{"formula": "hydroxylated (001) surface of anatase TiO2 with 4.7 terminal OH groups per nm²", "case": "surface O atom (bonded to Ti, and to Ti of the adsorbate; 0.4 Å above the adsorbate-free surface's top heavy atom) beside the adsorbed product of the step O-TiCl3* + H2O → O-TiCl2(OH)* + HCl (earlier: TiCl4 binds at O-H and loses Cl as HCl), areal coverage of 0.78 per square nanometer", "xc": "PBEsol ΔSCF on r2SCAN+rVV10 geometries", "remark": "its lab check passed, but had no case like this; the real surface's full reconstruction is left out; the product may have lower forms", "core-level O 1s binding energy (from the vacuum level of the adsorbate-free surface, calibrated to one measured line) [eV]": 535.83, "core-level O 1s binding-energy shift (relative to the substrate's own line) [eV]": 0.14}
{"formula": "GaF3(01-12) at its fivefold site", "case": "ligand transfer F* + SiCl4 → Cl* + SiFCl3, which hands Cl to a top Ga atom (originally bonded to 5 F; already with 1 Cl in place of as many F), 2.01 nm² cell", "xc": "r2SCAN+rVV10", "remark": "this method missed its lab check on barriers; a higher saddle may lie on the way; other bonds change too; the saddle covers only a later part of the step", "activation barrier (from the start of the path) [eV]": 0.01, "transition-state energy (relative to the separated reactants) [eV]": -0.82}
{"formula": "bare AlN(10-10)", "case": "surface N atom (bonded to 3 Al, and to Si of the adsorbate; 0.2 Å above the adsorbate-free surface's top heavy atom) beside reacted SiH2I2 (split into H2ISi (on Al and N) and I (on Al)), coverage 1.08 per nm²", "xc": "r2SCAN+rVV10", "remark": "other products may be lower", "shortest bond length N-Al [Å]": 1.96, "longest bond length N-Al [Å]": 1.97, "bond length N-Si (to the adsorbate) [Å]": 1.74}
{"formula": "one HF molecule on free-standing monolayer h-BN with a triangular 16-atom hole (ten B and six N) whose 12 rim atoms are replaced by O", "case": "the relaxed defect's two sides differ, and one is called the upper, at the transition state for passing through", "xc": "HSE06-D3(BJ) on r2SCAN+rVV10 geometries", "calculated gap between the filled and empty levels at Γ (in a periodic sheet of 112 atoms) [eV]": 6.04}
{"formula": "orthorhombic PtSi", "sg": "Pnma", "case": "O_i center", "xc": "r2SCAN + defect scattering theory", "remark": "not checked against measurements; the crystal distorts easily, so it may depend on the cell; may depend on the cell's size; another form has nearly the same energy", "residual resistivity in the dilute limit (averaged over directions) [μΩ cm per at.%]": 40.3}
{"formula": "β-Ga2O3", "sg": "C2/m", "case": "vacancy of O next to a vacancy of O, charge +1, spin 1/2, on the O site with 3 Ga at a mean 1.91 Å and the O site with 3 Ga at a mean 1.87 Å, about C1 symmetry, nucleus: Ga with 5 O at 1.90 to 2.03 Å, 3.57 Å from the atom with the most spin", "xc": "HSE06", "remark": "this charge is never the stable one", "quadrupole coupling eQVzz/h of ⁶⁹Ga [MHz]": 30.0, "field-gradient asymmetry η": 0.22, "net spin on the atom (in its Voronoi cell) [electrons]": 0.095, "net s spin on the atom (in its PAW sphere) [electrons]": 0.010, "net p spin on the atom (in its PAW sphere) [electrons]": 0.013, "net d spin on the atom (in its PAW sphere) [electrons]": 0.006}
{"formula": "monoclinic HfO2", "sg": "P21/c", "case": "F on O's site next to Zr on Hf's site, charge 0, spin 1/2, on the O site with 3 Hf at a mean 2.08 Å, about C1 symmetry", "xc": "HSE06", "net spin on all the F atoms [electrons]": 0.05, "net spin on all the Hf atoms [electrons]": 0.16, "net spin on all the O atoms [electrons]": 0.25, "net spin on all the Zr atoms [electrons]": 0.53}
{"formula": "bare wurtzite ZnO(10-10)", "case": "surface Zn atom (bonded to 3 O, and to O of the adsorbate; level with the adsorbate-free surface's top heavy atom; one of 2 alike) beside reacted hexafluoroacetylacetone (enol) (split into C5HF6O2 (on Zn) and H (on O)), coverage 0.75 per nm²", "xc": "r2SCAN ΔSCF on r2SCAN+rVV10 geometries", "remark": "its lab check passed, but had no case like this; other products may be lower", "core-level Zn 2p3/2 binding-energy shift (relative to the substrate's own line) [eV]": 0.22, "initial-state part of the Zn 2p3/2 shift (relative to the substrate's own line) [eV]": 0.06, "final-state (screening) part of the Zn 2p3/2 shift (relative to the substrate's own line) [eV]": 0.16}